First-principles data

surface reaction CH2CHCHCH* + O* ⟶ CH2CHCCH* + OH* on the Ir(100) slab
functional: RPBE//rev-vdW-DF2
remark: not checked against measurements
energy change of the surface reaction, each species adsorbed on its own: -0.33 eV